Simulation summary

- silver bismuth telluride (#160): r2SCAN+rVV10 formation enthalpy 0.00 eV per atom
- TaNbRuCo3 (#160): MACE-MPA-0 (machine-learned potential) formation enthalpy -0.19 eV per atom